First-principles data

optB86b-vdW predicts that IST (In3SbTe2) in No. 164 has a volume of 29 Å³ per atom.
SevenNet-0 (machine-learned potential) predicts that Y6Ag3AuIn2 in I4mm has a volume of 25 Å³ per atom.